{"formula": "NdFeO3", "sg": "Pnma", "case": "(100) surface, ending in 2 O over Nd", "xc": "r2SCAN+U", "remark": "4f levels left out", "filled surface states above valence top [eV]": 0.24, "tensile surface stress averaged over directions [N/m]": 1.0}